Relaxed structures from a DFT study of these cases:
- H2O adsorbed on a full inhibitor layer of butylphosphonic acid (bound by BuPO3H2 + OH* → PC4H10O3* + H2O; 3.4 per nm²) on amorphous MoO3 with 4.1 OH per nm² (a model of molybdenum's native oxide)
- the reaction C4H10O3P* + H2O → BuPO3H2 + OH* at a full inhibitor layer of butylphosphonic acid (bound by BuPO3H2 + OH* → PC4H10O3* + H2O; 3.4 per nm²) on amorphous MoO3 with 4.1 OH per nm² (a model of molybdenum's native oxide)

They can include metastable forms and reference structures, such as a clean host or a free molecule. Learned potentials proposed many of the starting structures, and made any amorphous part.

A slab (C20H53Mo24O86P5), relaxed in r2SCAN+rVV10 with the first 43 atoms held:
188
Lattice="13 0 0 -6.5 11.2583 0 0 0 32.5" pbc="T T F"
O -2.151 4.494 6
O -0.95 9.185 7.229
O 8.567 1.091 7.396
Mo -2.117 4.834 7.626
O -1.539 6.527 7.747
O 6.435 5.624 7.984
O 9.152 5.327 8.115
O -0.499 4.087 8.322
O 10.257 3.019 8.43
O 5.813 8.746 8.506
O 2.169 2.164 8.592
O 3.189 4.625 8.637
Mo -1.074 8.255 8.609
O 0.763 7.199 8.722
Mo 8.963 1.84 8.828
O 2.924 8.847 8.979
O 7.749 3.328 9.081
Mo 7.602 5.463 9.164
O -2.623 8.65 9.317
O 4.824 2.537 9.488
Mo 2.947 3.269 9.6
O 0.022 9.267 9.84
O 9.829 0.616 9.915
O -0.38 1.605 9.937
O 7.693 7.056 9.885
Mo 1.635 8.255 9.87
Mo -0.291 3.282 9.985
O -5.095 9.765 10.029
O 7.378 1.193 10.089
Mo 6.277 8.704 10.109
O -2.503 11.09 10.23
Mo 6.331 2.698 10.397
O 1.331 3.843 10.587
O 6.424 4.612 10.554
O -1.199 6.78 10.633
O 5.244 7.024 10.683
O 5.21 9.742 10.908
Mo -3.538 9.984 10.949
O 9.081 5.018 10.977
O -1.529 3.874 11.064
O 2.178 7.141 11.236
O 3.85 4.557 11.278
O 2.118 9.838 11.312
O 2.991 2.057 11.446
O 9.071 2.425 11.614
Mo 9.016 0.256 11.651
Mo 4.954 5.727 11.856
O -2.676 8.604 11.996
O 6.012 2.495 12.063
Mo 9.706 3.98 12.245
Mo -1.48 7.244 12.262
O 7.091 8.249 12.409
O -4.1 10.867 12.359
O 10.314 0.187 12.694
O 0.238 7.689 12.75
O 7.573 0.581 12.939
O -2.123 5.775 12.931
O 1.616 5.14 12.966
Mo 2.711 1.66 13.126
O 6.155 5.099 13.069
O 3.879 6.549 13.079
Mo 1.931 6.765 13.112
O 0.849 1.865 13.174
O 11.23 3.002 13.251
O 4.617 0.784 13.384
O 8.789 4.182 13.713
O 3.259 3.045 13.912
Mo 6.214 1.254 13.968
Mo 7.046 8.413 14.14
Mo -0.47 2.525 14.377
O 2.558 8.242 14.423
O 6.299 2.958 14.649
O -1.728 8.05 14.581
O 5.987 9.784 14.618
O 6.454 6.869 14.85
O -4.34 8.595 14.756
O 1.037 6.533 14.949
O 2.523 0.631 14.987
Mo 6.299 4.867 15.007
O 0.473 3.751 15.059
H -0.258 8.739 15.25
O 6.341 0.349 15.404
O 12.359 1.069 15.401
O -3.203 5.95 15.443
P 1.634 7.814 15.597
O -1.959 3.419 15.715
O 3.504 10.828 15.73
O 4.851 4.942 15.827
O 0.524 8.878 15.844
Mo -2.719 7.644 15.978
O 7.581 4.812 16.213
Mo 9.623 4.229 16.279
Mo 5.101 10.596 16.269
O 8.655 2.565 16.608
Mo 2.091 0.518 16.703
O -2.796 9.608 16.705
H 8.743 0.142 16.824
H 0.513 4.569 16.782
H 3.519 7.546 16.944
O -5.704 10.632 16.907
O 5.069 9.038 16.985
H -0.304 10.829 17.01
C 2.448 7.433 17.122
O 1.514 2.021 17.187
O -1.551 7.283 17.15
H 5.815 2.057 17.306
H 2.232 6.367 17.259
O 8.672 7.467 17.318
H -0.288 5.707 17.412
O 8.172 0.371 17.59
O 0.397 5.057 17.611
H 5.743 7.725 17.598
O 10.017 4.652 17.845
O 11.444 0.36 17.903
P 8.124 1.908 17.934
H 6.495 3.544 17.934
O -0.674 10.491 17.857
O 6.261 6.98 18.008
P -2.19 10.233 17.97
O 3.524 0.326 18.054
C 6.428 2.465 18.115
H 2.203 9.27 18.262
C 1.996 8.201 18.365
P 7.687 7.429 18.473
H 0.911 8.102 18.477
H 3.85 2.913 18.844
H -1.043 3.043 18.896
O 8.902 2.239 19.158
H 8.123 5.219 19.183
H -1.962 8.303 19.235
O 7.619 8.801 19.16
H 6.689 9.326 19.404
P 11.627 0.098 19.452
H 0.674 1.299 19.491
C 5.798 2.237 19.486
H 3.776 7.784 19.498
C -2.335 9.306 19.473
H 5.561 1.18 19.617
H 4.824 4.144 19.62
C 2.693 7.655 19.606
C 4.544 3.085 19.674
H -0.963 5.526 19.691
C 8.155 6.196 19.672
H 2.503 6.577 19.67
H -3.4 9.224 19.694
H 9.705 1.111 19.756
O 5.599 9.969 19.761
C -0.846 2.791 19.942
H 0.973 3.923 19.896
H 9.206 6.365 19.93
C -0.269 1.376 20.042
O 10.238 0.312 20.111
H 6.527 2.488 20.263
H -0.511 10.023 20.401
H 11.191 2.826 20.46
C 0.09 3.838 20.535
H 6.222 6.061 20.618
C -0.581 5.2 20.659
C -1.565 9.894 20.661
H 2.424 9.423 20.826
C 7.266 6.208 20.916
C 2.219 8.351 20.873
H -1.958 10.886 20.905
H 3.436 1.782 21.004
C 3.848 2.795 20.995
H 0.123 5.954 21.02
H 1.143 8.213 21.009
H -0.056 1.118 21.086
H 3.023 3.486 21.174
H 7.666 4.152 21.396
H -1.421 5.159 21.359
H 7.313 7.189 21.398
H 0.43 3.505 21.523
H -1.299 7.995 21.629
H 4.545 2.877 21.833
H 2.72 7.954 21.758
C 7.67 5.122 21.906
C -1.685 8.989 21.882
H -2.744 8.854 22.129
H 8.707 5.29 22.221
H 5.719 4.911 22.822
H 0.127 9.671 22.854
C 6.756 5.082 23.121
C -0.935 9.55 23.082
H -1.327 10.529 23.365
H 6.787 6.027 23.668
H 7.04 4.287 23.812
H -1.019 8.892 23.947

A slab (C20H53Mo24O86P5), relaxed in r2SCAN+rVV10 with the first 43 atoms held:
188
Lattice="13 0 0 -6.5 11.2583 0 0 0 32.5" pbc="T T F"
O -2.151 4.494 6
O -0.95 9.185 7.229
O 8.567 1.091 7.396
Mo -2.117 4.834 7.626
O -1.539 6.527 7.747
O 6.435 5.624 7.984
O 9.152 5.327 8.115
O -0.499 4.087 8.322
O 10.257 3.019 8.43
O 5.813 8.746 8.506
O 2.169 2.164 8.592
O 3.189 4.625 8.637
Mo -1.074 8.255 8.609
O 0.763 7.199 8.722
Mo 8.963 1.84 8.828
O 2.924 8.847 8.979
O 7.749 3.328 9.081
Mo 7.602 5.463 9.164
O -2.623 8.65 9.317
O 4.824 2.537 9.488
Mo 2.947 3.269 9.6
O 0.022 9.267 9.84
O 9.829 0.616 9.915
O -0.38 1.605 9.937
O 7.693 7.056 9.885
Mo 1.635 8.255 9.87
Mo -0.291 3.282 9.985
O -5.095 9.765 10.029
O 7.378 1.193 10.089
Mo 6.277 8.704 10.109
O -2.503 11.09 10.23
Mo 6.331 2.698 10.397
O 1.331 3.843 10.587
O 6.424 4.612 10.554
O -1.199 6.78 10.633
O 5.244 7.024 10.683
O 5.21 9.742 10.908
Mo -3.538 9.984 10.949
O 9.081 5.018 10.977
O -1.529 3.874 11.064
O 2.178 7.141 11.236
O 3.85 4.557 11.278
O 2.118 9.838 11.312
O 2.991 2.056 11.449
Mo 9.021 0.254 11.647
O 9.067 2.425 11.636
Mo 4.948 5.729 11.859
O -2.693 8.59 11.971
O 6.008 2.483 12.062
Mo 9.694 3.99 12.254
Mo -1.488 7.239 12.264
O 7.099 8.241 12.42
O -4.097 10.868 12.363
O 10.316 0.185 12.695
O 0.236 7.676 12.763
O 7.565 0.56 12.925
O -2.125 5.762 12.921
O 1.603 5.153 12.953
Mo 2.7 1.659 13.125
O 6.142 5.082 13.07
O 3.872 6.552 13.075
Mo 1.916 6.774 13.124
O 0.835 1.881 13.159
O 11.212 3.024 13.285
O 4.612 0.784 13.408
O 8.75 4.234 13.695
O 3.251 3.04 13.917
Mo 6.224 1.231 13.965
Mo 7.027 8.398 14.15
Mo -0.47 2.527 14.38
O -1.832 8.014 14.45
O 2.599 8.213 14.486
O 6.362 2.932 14.644
O 5.963 9.766 14.608
O 6.441 6.847 14.843
O -4.371 8.565 14.816
O 2.481 0.628 14.975
Mo 6.359 4.837 14.998
O 1.067 6.495 14.977
O 0.477 3.746 15.067
O 6.374 0.33 15.404
O 12.365 1.059 15.389
O -3.088 5.934 15.524
P 1.781 7.679 15.684
O 3.485 10.874 15.704
O -1.933 3.401 15.784
O 4.918 4.88 15.833
Mo -2.683 7.685 15.919
O 0.792 8.8 16.119
O 7.647 4.81 16.206
Mo 5.069 10.604 16.255
Mo 9.669 4.226 16.375
H 0.028 8.446 16.636
Mo 2.057 0.501 16.692
O 8.695 2.562 16.687
O -2.877 9.641 16.667
H 0.413 4.606 16.765
H 3.756 7.137 16.84
H 8.693 0.116 16.851
O -5.739 10.615 16.901
H -0.386 10.877 16.881
O -1.374 7.51 17.029
O 5.004 9.039 16.956
C 2.696 7.076 17.09
O 1.486 2.001 17.191
H 2.425 6.02 17.17
H 5.855 2.103 17.324
H -0.384 5.751 17.388
O -4.167 7.414 17.401
H 5.817 7.809 17.521
O 0.289 5.091 17.594
O 8.179 0.354 17.652
O -0.706 10.477 17.733
O 11.42 0.348 17.904
O 10.061 4.637 17.945
O 6.348 7.041 17.876
P -2.219 10.243 17.922
O 3.507 0.337 18.04
P 8.147 1.889 17.997
H 6.538 3.552 18.035
C 6.457 2.465 18.164
H 2.623 8.86 18.33
C 2.376 7.796 18.403
P 7.745 7.438 18.457
H 1.298 7.732 18.597
H 3.877 2.934 18.896
H -0.999 2.988 18.91
O 7.669 8.823 19.121
O 8.913 2.197 19.235
H 8.058 5.222 19.226
H -2.038 8.283 19.153
P 11.632 0.049 19.442
H 4.199 7.23 19.382
C -2.308 9.307 19.429
H 6.719 9.317 19.368
H 0.701 1.21 19.478
C 5.802 2.17 19.51
H 5.538 1.113 19.566
H 2.866 6.108 19.632
C 3.124 7.173 19.574
C 4.565 3.03 19.743
C 8.059 6.204 19.706
H -3.355 9.3 19.736
O 5.601 9.908 19.712
H 9.719 1.059 19.802
H 4.87 4.084 19.77
H -0.863 5.472 19.757
H 1.049 3.829 19.863
C -0.237 1.3 20.035
C -0.787 2.726 19.95
O 10.261 0.257 20.137
H 9.079 6.356 20.076
H -0.368 9.906 20.195
H 6.526 2.348 20.31
H 6.028 6.15 20.423
H 11.261 2.779 20.488
C 0.185 3.748 20.529
C -1.396 9.811 20.554
C -0.454 5.119 20.705
C 7.035 6.259 20.84
H 3.083 8.924 20.845
C 2.799 7.871 20.887
H -1.715 10.807 20.876
H 3.411 1.661 20.963
C 3.85 2.66 21.035
H -0.021 1.03 21.075
H 0.278 5.851 21.056
H 1.728 7.815 21.102
H 3.042 3.357 21.26
H 7.061 7.243 21.319
H 7.28 4.195 21.38
H -1.269 5.079 21.434
H -1.104 7.868 21.419
H 0.554 3.39 21.499
H 3.33 7.413 21.724
C -1.435 8.86 21.746
H 4.542 2.662 21.881
C 7.267 5.17 21.88
H -2.471 8.744 22.085
H 8.262 5.294 22.322
H 5.208 5.052 22.54
H 0.475 9.466 22.571
C -0.562 9.349 22.892
C 6.204 5.187 22.969
H -0.906 10.319 23.26
H 6.205 6.14 23.503
H 6.364 4.393 23.7
H -0.576 8.65 23.729

A slab (C20H51Mo24O85P5), relaxed in r2SCAN+rVV10 with the first 43 atoms held:
185
Lattice="13 0 0 -6.5 11.2583 0 0 0 32.5" pbc="T T F"
O -2.151 4.494 6
O -0.95 9.185 7.229
O 8.567 1.091 7.396
Mo -2.117 4.834 7.626
O -1.539 6.527 7.747
O 6.435 5.624 7.984
O 9.152 5.327 8.115
O -0.499 4.087 8.322
O 10.257 3.019 8.43
O 5.813 8.746 8.506
O 2.169 2.164 8.592
O 3.189 4.625 8.637
Mo -1.074 8.255 8.609
O 0.763 7.199 8.722
Mo 8.963 1.84 8.828
O 2.924 8.847 8.979
O 7.749 3.328 9.081
Mo 7.602 5.463 9.164
O -2.623 8.65 9.317
O 4.824 2.537 9.488
Mo 2.947 3.269 9.6
O 0.022 9.267 9.84
O 9.829 0.616 9.915
O -0.38 1.605 9.937
O 7.693 7.056 9.885
Mo 1.635 8.255 9.87
Mo -0.291 3.282 9.985
O -5.095 9.765 10.029
O 7.378 1.193 10.089
Mo 6.277 8.704 10.109
O -2.503 11.09 10.23
Mo 6.331 2.698 10.397
O 1.331 3.843 10.587
O 6.424 4.612 10.554
O -1.199 6.78 10.633
O 5.244 7.024 10.683
O 5.21 9.742 10.908
Mo -3.538 9.984 10.949
O 9.081 5.018 10.977
O -1.529 3.874 11.064
O 2.178 7.141 11.236
O 3.85 4.557 11.278
O 2.118 9.838 11.312
O 2.985 2.06 11.457
Mo 9.027 0.257 11.64
O 9.078 2.423 11.625
Mo 4.939 5.734 11.863
O -2.701 8.586 11.971
O 6.016 2.481 12.065
Mo 9.695 3.988 12.254
Mo -1.489 7.247 12.265
O 7.115 8.24 12.397
O -4.097 10.872 12.362
O 10.316 0.187 12.694
O 0.246 7.74 12.704
O 7.567 0.571 12.908
O -2.121 5.765 12.915
Mo 2.681 1.66 13.131
O 6.127 5.056 13.071
O 1.613 5.204 13.052
O 3.875 6.581 13.057
Mo 1.903 6.835 13.128
O 0.835 1.903 13.192
O 11.22 3.054 13.293
O 4.622 0.781 13.402
O 8.741 4.21 13.693
O 3.259 3.022 13.936
Mo 6.225 1.23 13.957
Mo 7.041 8.401 14.127
Mo -0.482 2.563 14.42
O -1.782 7.983 14.443
O 2.645 8.189 14.492
O 5.961 9.772 14.575
O 6.317 2.907 14.671
O 6.456 6.843 14.823
O -4.366 8.589 14.779
O 2.504 0.59 14.977
Mo 6.324 4.851 14.997
O 0.901 6.699 14.96
O 0.46 3.778 15.104
O 6.413 0.232 15.352
O 12.372 1.067 15.404
O -3.161 5.926 15.476
H 0.607 9.71 15.455
O 3.47 10.897 15.638
P 1.7 7.808 15.671
O -1.954 3.4 15.794
O 4.877 4.909 15.822
Mo -2.624 7.651 15.929
O 0.899 9.062 16.123
O 7.598 4.8 16.212
Mo 5.046 10.591 16.197
Mo 9.641 4.249 16.345
O -2.758 9.602 16.649
Mo 2.043 0.459 16.683
O 8.659 2.578 16.667
H 8.741 0.158 16.875
H 3.517 7.022 16.904
O 4.939 9.018 16.886
O -5.764 10.58 16.872
O -1.369 7.34 17.011
H -0.379 10.969 16.98
C 2.461 7.168 17.148
O 1.494 1.969 17.174
H 5.835 2.104 17.342
H 2.029 6.17 17.282
O -4.16 7.445 17.387
H 5.803 7.85 17.461
O 8.185 0.381 17.65
O 6.342 7.092 17.833
O -0.708 10.589 17.828
O 11.374 0.311 17.859
O 10.006 4.662 17.921
P -2.199 10.212 17.943
P 8.138 1.92 17.989
O 3.432 0.245 18.08
H 6.505 3.556 18.052
C 6.44 2.468 18.18
H -0.165 5.272 18.25
H 2.623 9.038 18.242
H -0.729 2.769 18.305
P 7.739 7.469 18.424
C 2.293 8.011 18.415
H 1.228 8.068 18.666
H 3.851 2.837 18.883
H -1.9 8.225 19.103
O 7.68 8.852 19.103
O 8.913 2.247 19.218
H 8.047 5.249 19.2
C -0.107 5.233 19.34
P 11.644 0.087 19.398
C -0.639 2.767 19.395
H 1.328 3.625 19.403
H 4.15 7.508 19.357
C -2.249 9.216 19.412
H 6.748 9.343 19.356
H 0.782 1.122 19.46
C 5.795 2.159 19.528
H 5.582 1.092 19.599
H 2.872 6.338 19.646
C 3.082 7.413 19.574
C 4.515 2.96 19.745
H -1.104 5.473 19.719
H 0.58 6.013 19.674
C 8.011 6.23 19.68
H -3.297 9.128 19.702
O 5.619 9.962 19.722
H 9.748 1.135 19.785
H -1.635 2.997 19.788
C 0.339 3.857 19.815
H 4.768 4.027 19.787
C -0.203 1.376 19.863
O 10.304 0.348 20.134
H 9.009 6.399 20.097
H -0.367 9.912 20.237
H 6.507 2.384 20.327
H 5.954 6.112 20.303
C -1.395 9.747 20.569
C 6.934 6.271 20.765
H 2.96 9.171 20.83
H 3.407 1.523 20.925
H 0.444 3.852 20.906
C 2.761 8.099 20.893
H -1.781 10.715 20.905
H -0.123 1.332 20.954
C 3.791 2.543 21.017
H 2.943 3.195 21.232
H 6.898 7.266 21.22
H 1.707 7.96 21.154
H 7.245 4.233 21.37
H -0.984 7.813 21.405
H 3.364 7.695 21.709
C -1.401 8.769 21.74
C 7.158 5.217 21.843
H 4.463 2.57 21.879
H -2.435 8.568 22.041
H 8.119 5.4 22.336
H 5.073 5.015 22.391
H 0.426 9.507 22.643
C 6.036 5.208 22.87
C -0.608 9.3 22.926
H -1.042 10.23 23.299
H 5.962 6.173 23.378
H 6.191 4.441 23.63
H -0.594 8.584 23.749

A slab (C16H42Mo24O83P4), relaxed in r2SCAN+rVV10 with the first 43 atoms held:
169
Lattice="13 0 0 -6.5 11.2583 0 0 0 32.5" pbc="T T F"
O -2.151 4.494 6
O -0.95 9.185 7.229
O 8.567 1.091 7.396
Mo -2.117 4.834 7.626
O -1.539 6.527 7.747
O 6.435 5.624 7.984
O 9.152 5.327 8.115
O -0.499 4.087 8.322
O 10.257 3.019 8.43
O 5.813 8.746 8.506
O 2.169 2.164 8.592
O 3.189 4.625 8.637
Mo -1.074 8.255 8.609
O 0.763 7.199 8.722
Mo 8.963 1.84 8.828
O 2.924 8.847 8.979
O 7.749 3.328 9.081
Mo 7.602 5.463 9.164
O -2.623 8.65 9.317
O 4.824 2.537 9.488
Mo 2.947 3.269 9.6
O 0.022 9.267 9.84
O 9.829 0.616 9.915
O -0.38 1.605 9.937
O 7.693 7.056 9.885
Mo 1.635 8.255 9.87
Mo -0.291 3.282 9.985
O -5.095 9.765 10.029
O 7.378 1.193 10.089
Mo 6.277 8.704 10.109
O -2.503 11.09 10.23
Mo 6.331 2.698 10.397
O 1.331 3.843 10.587
O 6.424 4.612 10.554
O -1.199 6.78 10.633
O 5.244 7.024 10.683
O 5.21 9.742 10.908
Mo -3.538 9.984 10.949
O 9.081 5.018 10.977
O -1.529 3.874 11.064
O 2.178 7.141 11.236
O 3.85 4.557 11.278
O 2.118 9.838 11.312
O 3.011 2.053 11.441
O 9.075 2.425 11.629
Mo 9.014 0.257 11.654
Mo 4.95 5.727 11.856
O -2.675 8.599 11.992
O 6.022 2.49 12.064
Mo 9.708 3.99 12.242
Mo -1.493 7.22 12.27
O 7.114 8.18 12.44
O -4.107 10.875 12.353
O 10.323 0.189 12.685
O 0.222 7.646 12.791
O 7.578 0.596 12.93
O 1.581 5.133 12.922
O -2.112 5.725 12.905
Mo 2.716 1.664 13.118
O 6.124 5.092 13.081
O 3.861 6.544 13.088
Mo 1.923 6.746 13.117
O 0.865 1.958 13.15
O 11.219 3.01 13.296
O 4.637 0.763 13.401
O 8.806 4.244 13.708
O 3.282 3.038 13.91
Mo 6.222 1.262 13.981
Mo 7.009 8.343 14.166
Mo -0.446 2.566 14.383
O -1.9 7.801 14.512
O 2.545 8.303 14.452
O 6.036 2.97 14.63
O 6 9.781 14.567
O 2.468 0.598 14.93
O 6.306 6.846 14.864
O -4.409 8.43 14.882
Mo 6.124 4.835 15.04
O 1.175 6.452 14.983
O 0.393 3.838 15.085
O 6.398 0.345 15.402
O -0.457 1.054 15.38
O 3.555 11.056 15.531
H 9.043 1.485 15.585
P 1.745 7.742 15.637
O 8.508 2.298 15.665
O 11.012 3.213 15.834
O -3.181 5.75 15.757
O 4.691 4.966 15.889
Mo -2.712 7.511 16.008
O 0.622 8.751 16.005
Mo 5.09 10.674 16.129
Mo 9.453 3.881 16.185
O 7.434 4.668 16.187
H -0.105 8.321 16.527
Mo 2.04 0.496 16.65
O -2.746 9.565 16.606
H -0.345 10.954 16.792
H 3.677 7.185 16.881
O 4.912 9.135 16.883
O -5.719 10.577 16.937
C 2.615 7.256 17.12
O -1.381 7.381 17.086
O 1.498 2.002 17.165
H 2.274 6.233 17.312
H 5.762 8.002 17.446
O -4.196 7.492 17.521
O -0.632 10.59 17.683
O 11.414 0.456 17.782
O 6.264 7.202 17.8
P -2.136 10.258 17.826
O 3.533 0.327 17.912
O 9.443 3.859 17.873
H 0.087 5.157 17.854
H 2.645 9.179 18.124
H -0.719 2.817 18.205
C 2.351 8.147 18.335
P 7.638 7.446 18.482
H 1.274 8.171 18.537
C 0.057 5.263 18.942
H 7.746 5.158 18.98
H -0.957 5.577 19.202
H 0.735 6.069 19.229
H -1.884 8.372 19.171
P 11.626 0.221 19.307
C -0.614 2.879 19.292
H 1.401 3.615 19.276
O 7.599 8.755 19.321
H 4.16 7.791 19.434
H 6.727 9.29 19.448
C -2.232 9.39 19.372
H 0.754 1.211 19.504
H 9.748 1.268 19.48
C 0.417 3.95 19.619
C 7.825 6.063 19.589
C 3.086 7.647 19.574
H -3.29 9.326 19.636
H -1.59 3.188 19.684
H -3.027 6.096 19.65
H 2.925 6.568 19.681
O 5.515 10.107 19.72
C -0.246 1.501 19.841
O 10.206 0.562 19.953
H -0.363 10.112 20.184
H 6.966 6.086 20.267
C 9.14 6.079 20.361
C -1.408 10.031 20.494
H 9.268 3.963 20.66
H 0.488 4.081 20.705
H 2.777 9.448 20.735
H -1.761 11.05 20.684
C 2.625 8.371 20.831
H -0.234 1.486 20.936
H -3.789 6.997 20.956
H 1.56 8.191 21.012
C 9.286 4.869 21.276
H -1.558 4.999 21.455
H -1.157 8.187 21.564
H 3.175 8.035 21.711
C -1.496 9.208 21.775
H 8.417 4.809 21.94
C -2.436 4.919 22.1
H -2.544 9.125 22.083
H 0.385 9.879 22.616
H -2.318 4.026 22.716
H -2.434 5.787 22.765
C -0.666 9.808 22.901
H -1.012 10.814 23.148
H -0.727 9.202 23.807
